compound & space group & system & theory & remark & net spin moment of the cell [μB] & largest spin moment on one atom [μB] \\
\hline
Cu2MnSiS4 & I-42m & Al substituting for Si, 1 in 5 & LDA & - & 24 & 4.572 \\
hexagonal SnGe5 & #186 & Bi_Ge (site 4 of 5), substitution level 1/40 & PBEsol & doubtful & 0.370 & 0.010 \\
rhombohedral chromium disulfide & #160 & Cl_S (site 1 of 2), substitution level 1/32 & LDA & - & 1 & 0.693 \\
orthorhombic SnSrBaO4 & #63 & Na_Sr, substitution level 1/6 & PBEsol & - & 0.918 & 0.066 \\